Simulation summary

Q: What does r2SCAN meta-GGA give for Pt3Si (100) [Pnma, orthorhombic] (d_slab = 8.3 Å)?
A: The E_surf is 1.76 J/m^2.

Task: estimate the DFT (PBEsol) result for La4Zn4SiGe3 [Imm2].
Answer: theoretical energy gap 0.00 eV

Q: What does MACE-MPA-0 (machine-learned potential) give for BaSrLaO3 [C2/c, monoclinic]?
A: The volume per atom is 19.4 Å3/atom.

Q: What does DFT-LDA give for TaWSi [Pnma, orthorhombic]?
A: The DOS near EF (about ±0.4 eV) is 0.606 states/eV per atom.